Computed values

AlNO<sub>4</sub> (I-4) by GGA-PBE → mass density 2.561 g cm⁻³, average nearest-neighbor distance 1.451 Å, cell parameter a 4.576 Å, lattice parameter c 6.501 Å, average of the 4 shortest interatomic distances from the N site 1.383 Å
WO2F (P4/mmm) by r²SCAN → density of states within about 0.2 eV of the Fermi energy 0.315 states/eV per atom, mean Fermi speed 6.406 10⁵ m/s
hexagonal chromium disilicide by GGA-PBEsol → cell parameter a 4.367 Å, lattice parameter c 6.316 Å, mass density 5.167 g cm⁻³, average nearest-neighbor distance 2.453 Å, shortest center-to-vertex distance in the Cr coordination polyhedron 2.454 Å, distance from Cr to its farthest first-shell neighbor 2.523 Å; vs lab value: a = 4.42 Å (γ hP9), density 4910 kg/m³ (C40)
ScGaTa<sub>2</sub>O<sub>8</sub> (Imm2) by SevenNet-0 (machine-learned potential) → arithmetic mean of the Voigt and Reuss shear moduli 85.94 GPa, polycrystalline Young's modulus (Hill) 224.1 GPa
gallium(II) selenide, two-dimensional (2D) nanosheet, strained +2.4% along both in-plane axes by AM05 → min. optical phonon freq. at Γ (imag. as negative) 54.21 cm-1
Ta<sub>8</sub>Nb<sub>2</sub>Si<sub>5</sub> (C2/m) by GGA-PBE (remark: doubtful: the cells may differ in a second way, such as a distortion that only some of them made, so their differences needn't come from the stated change) → density of states within about 0.4 eV of the Fermi energy 0.460 states/eV per atom
Al<sub>2</sub>NP (P3m1), ε<sub>biax</sub> = +1% in the (0001) plane by GGA-PBEsol → calculated VBM–CBM gap 0.00 eV
CuCo<sub>7</sub> (P4/mmm) by r²SCAN → calculated VBM–CBM gap 0.00 eV
Ti<sub>3</sub>Sn<sub>3</sub>N<sub>8</sub> (P-6) by GGA-PBE → min. optical phonon freq. at Γ (imag. as negative) 61.35 cm-1, ⟨ε<sub>∞</sub>⟩ 6.978
α′-Ag3In (Pm-3m) by DFT-LDA (remark: doubtful: it includes the strain energy of another functional's geometry) → ΔE relative to Cm -60.86 meV atom⁻¹
Al<sub>3</sub>As<sub>2</sub>Sb (I-4m2), -0.75% [001] uniaxial strain by r2SCAN+D3(BJ) → reciprocal of the direction-averaged inverse hole effective mass 0.243 m_0
Al<sub>2</sub>GaP<sub>2</sub>As (P3m1), +2% [11-20] uniaxial strain by GLLB-SC → calculated minimum vertical band gap 2.290 eV
titanium(IV) sulfide, two-dimensional (2D) nanosheet by DFT-LDA → electron work function 5.86 eV
B<sub>6</sub>N<sub>5</sub>Sb (Cm) by GFN1-xTB (tight binding) → density of states within about 0.4 eV of the Fermi energy 0.083 states/eV per atom
TaNbN<sub>2</sub> (C2/m), -2.4% [100] uniaxial strain by r²SCAN (remark: doubtful) → elastic strain energy 6.074 meV atom⁻¹
NbPtSe<sub>4</sub> (P2/m), at 6 gigapascals by PBE+D3(BJ) → average volume per atom 19.3 Å³/atom